Calculated properties

We ran r²SCAN+U on CoFeO(PO4) (Pnma) and found that its formation energy is -2.02 eV/atom.